* CsGeO$_{6}$I [P312], on the lattice of RbGeO6I: r2SCAN meta-GGA lowest optical phonon at the zone centre (negative if imaginary) 75.08 cm⁻¹, mean electronic relative permittivity 3.033, long-wavelength refractive index (mean over directions) 1.742, birefringence (extraordinary less ordinary index) -0.171